First-principles data

PET-OMat-S (machine-learned potential) run on Ge2Se3 [C2/c] (remark: doubtful: it relaxed to a cell whose proportions differ from the given one's by over 8%) finished: ΔHf = -0.10 eV per atom
MACE-MPA-0 (machine-learned potential) run on plutonium arsenide [Fm-3m] finished: ΔHf = -1.13 eV per atom